Computed values

When an O atom (of a hydroxyl; neighbours Ga at 1.92 Å (which has 4 O), In at 2.21 Å (6 O), Zn at 2.29 Å (5 O); H at 0.982 Å; 0.98 Å from the defect) at interstitial H (charge +1; as a hydroxyl; nearest metals Zn at 2.2 Å, Ga at 2.3 Å, In at 2.4 Å, In at 2.6 Å and Zn at 2.7 Å) in InGaZnO$_{4}$ (amorphous) (broadening = 1 eV, energy calibrated to expt. ZnO peak) is calculated with r2SCAN with a full core hole (remark: not checked against measurements; a learned potential made the glass), the O K-edge XANES peak height (absolute cross section, peak 1 of 2) is 1.34 Mb and the σ$_{peak}$ (O K-edge, 2nd of 2 peaks) is 0.95 Mb.